[DFT-r2SCAN] LiTa₃O₈ (space group C2/c, monoclinic): formation energy = -3.0 eV per atom
[DFT-r2SCAN] TiSi4C5 (space group I-4): formation energy = -0.3 eV per atom
[DFT (LDA)] Sn₃CGe₂ (space group I-4m2, tetragonal): formation energy = 0.5 eV per atom
[DFT-PBEsol] BaYCuSe₃ (space group Cmcm, orthorhombic): formation energy = -1.6 eV per atom
[BEEF-vdW] TaNbN₂ (space group P31m, trigonal): formation energy = -1.1 eV per atom
[SevenNet-l3i5 (machine-learned potential)] TaCuGeSi (space group P4/nmm, tetragonal): formation energy = -0.2 eV per atom
[DFT-HSE06] TiVC (space group Cm, monoclinic) (remark: doubtful: it includes the strain energy of another functional's geometry): formation energy = -0.6 eV per atom
[DFT-PBEsol] Pb₂Sn₂HgTe₅ (space group Cm, monoclinic): formation energy = -0.3 eV per atom